DFT results

When a pair of neutral Ne and Cl atoms in vacuum (collision: head-on, energy: CM frame, electronic state: lowest found) is calculated with scalar-relativistic MP2 (remark: not checked against measurements), the closest-approach distance at 1 eV is 1.995 angstrom, the closest-approach distance at 3 eV is 1.709 angstrom, the closest-approach distance at 10 eV is 1.373 angstrom, the closest-approach distance at 30 eV is 1.053 angstrom, the closest-approach distance at 100 eV is 0.784 angstrom and the closest-approach distance at 300 eV is 0.582 angstrom.